- C1 N1 Ta2 (Imm2, no. 44), Imm2 ordered phase, 75% dissimilar pairs: PBE (remark: doubtful: it includes the strain energy of another functional's geometry) E − E(Imm2 order, 62% unlike pairs) -6.006 meV per atom